rev-vdW-DF2 predicts that scission of surface-bound RuH2(PF3)3 into surface-bound RuH2(PF3)2 and PF3 on Ru(0001) (remark: this method missed its lab check; an earlier saddle may be higher) has a barrier height from the adsorbed reactant to the transition state of 0.16 eV.
r²SCAN+rVV10//rev-vdW-DF2 gives scission of surface-bound Mo(PF3)3 into surface-bound Mo(PF3)2 and PF3 on Mo(110) (remark: the same calculation in rev-vdW-DF2 missed its lab check; the saddle is mainly another motion than the bond's breaking) a barrier height from the adsorbed reactant to the transition state of 0.50 eV.